DFT results

| crystal | symmetry | theory | remark | E$_{mix}$ (ref. Li$_2$BiNbO$_6$ and Li$_2$BiSbO$_6$, both Amm2) [meV/atom] |
|---|---|---|---|---|
| Li4Bi2NbSbO12 | Imm2 | DFT-LDA | doubtful: it includes the strain energy of another functional's geometry | 1.319 |